Simulation summary

The (001) surface of BaSiO3 (P212121) (12.4 Å film) was studied in DFT-PBEsol, where its valence band maximum below the vacuum level equals 5.02 eV.